Calculated properties

Task: estimate the RPBE//rev-vdW-DF2 result for the conversion of adsorbed Ru(acac)3 into adsorbed Ru(CH3C(O)CHC(CH2)O)(acac)2 plus adsorbed H on Ru(10-15) covered beforehand with 5.9 Si per nm² (1.69 nm² cell, acac: acetylacetonate).
Answer: transition-state energy relative to the gas-phase reactant 1.85 eV

Q: What does rev-vdW-DF2 give for the bond-breaking step NH3* → NH2* + H* on fluorine-precovered molybdenum (321), 10.8 F nm⁻² (in-plane cell area 1.11 nm²) (remark: this method missed its lab check on clean surfaces' barriers; any barrier to entering the layer is left out)?
A: The transition-state energy relative to the gas-phase reactant is 0.18 eV.